HSE06 hybrid DFT run on MnSeTe (P3m1), two-dimensional crystal, 3L finished: net spin moment = 1.02 μB/atom
EAM (force field) run on Zr2Ni2Ag (P4/mbm) finished: lowest zone-center optical phonon frequency (negative if imaginary) = 77.04 1/cm